With PBEsol, we obtain for AsPt3Y (I4mm, no. 107) a formation energy from the elements of -0.84 eV atom⁻¹. Calculations on Ti3Pd3Ge2Si (P-62m) with HSE12s yield a computed bandgap energy of 0.00 eV.